[r²SCAN on HSE06 geometries] monoclinic HfO2 [P21/c], interstitial Ta, charge -2, spin 1/2, about C1 symmetry, nucleus: Hf with 7 O at 2.11 to 2.27 Å, 3.23 Å from the atom with the most spin (remark: this charge is never the stable one): spin-up minus spin-down electron count in the atom's Voronoi cell = 0.094 electrons
[r²SCAN+rVV10] T-phase (P4mm) KNbO3 (001) layer between two grounded Al (001) contacts, 17 cation planes thick, ending in KO, fcc Al strained to fit the film, abrupt single-domain model (remark: not checked against measurements; an electrode reconstructed; carriers spilled into the film in r2SCAN+rVV10, so barriers and fields reflect a pinned band edge, not the interface): film-center-to-bulk ratio of out-of-plane polarization = 54 %
[r²SCAN on r²SCAN+rVV10 geometries] (2×2) phase of fcc-site O on Ir(111) at 1/4 ML coverage, N atom (bonded to H and 2 C, and to Ir of the surface) of intact adsorbed HNMe2, coverage 0.98 per nm²: Bader atomic charge q(N) in the electronic ground state = -1.07 e, atoms-in-molecules (AIM) charge on N with the core vacancy present and its charge counted = -1.17 e, increase in the adsorbate's Bader electron population with the core hole (an overestimate of the charge transfer) = 0.42
[r²SCAN ΔSCF on r²SCAN+rVV10 geometries] silanol-terminated SiO2 (α-cristobalite, (101) face) with 4.9 single ≡Si–OH sites per nm², Hf atom (in C6H19BHfN3O2; bonded to 3 N and O, and to O of the surface) of the adsorbed product of the step B-O-H* + Hf(NMe2)4 → B-O-Hf(NMe2)3* + HNMe2 (earlier: BCl3 binds at O-H and loses Cl as HCl, then H2O replaces the grafted group's Cl with OH, releasing HCl (twice)), coverage 0.61 per nm² (remark: its lab check passed, but had no case like this; its calibration, in a metal, may not carry over; the product may have lower forms; less sure for a transition metal in a compound): Hf 4f7/2 XPS binding energy referred to the vacuum level of the surface before adsorption and calibrated to a single measured peak = 20.86 eV